Simulation summary

tetragonal Rh8Ni in I4/mmm, (110) surface plane, slab thickness = 16.9 Å by DFT (r2SCAN) => E_surf 2.58 J m-2
ZrGe3S2Se6 in P1 by DFT (LDA) => density of states within about 0.4 eV of the Fermi energy 0.387 states/eV per atom
KEuPdO3 in C2/m by DFT (PBEsol) => minimum atomic pair distance r_min 1.961 angstrom
cubic WRuGe2 in Fm-3m by PET-MAD-S 1.6 (machine-learned potential) => bulk modulus K 196 GPa
monoclinic FrCdI3 in C2/m, (110) surface plane, slab thickness = 17.4 Å by HISS+SOC => theoretical E_gap 4.01 eV
orthorhombic NbMo11Al4 in Amm2, Ga replacing Al (GaAl) (next to 11 Mo and 1 Nb), 1 out of 8 by DFT (r2SCAN) => lattice constant a 4.965 angstrom, lattice parameter b 9.924 angstrom, cell parameter along the c axis 9.923 angstrom, average distance from the impurity site to the 12 nearest atoms 2.775 angstrom, relative change in volume per atom -0.094 %
SrZn3 in Pmmn, Mg substituting for Zn (site 1 of 2), 16.7% Mg by DFT (r2SCAN) => density of states within about 0.4 eV of the Fermi energy 0.480 states/eV per atom
In3AlAs4 in P3m1, (11-20) surface, 10.5 Å film by hybrid DFT (HSE06) => theoretical minimum direct band gap 1.649 eV
cubic AcSCl in F-43m, (110) surface plane, slab thickness = 17.2 Å by DFT (PBEsol) => theoretical minimum direct band gap 3.113 eV
tetragonal AgHg2AlSe4 in I-42m, (100) surface plane, slab thickness = 15.0 Å by hybrid DFT (HSE06) => theoretical minimum direct band gap 1.630 eV
tetragonal Cr2Pd5Pt in I4/mmm by DFT (PBEsol) (remark: not the ground state) => θD^el 377.3 K, highest phonon frequency at q = 0 for the cell used in the calculation 263.0 1/cm
hexagonal Nb2CuAl3 in P63/mmc, (10-10) surface plane, slab thickness = 8.8 Å by DFT (PBEsol) => E_surf 2.27 J m-2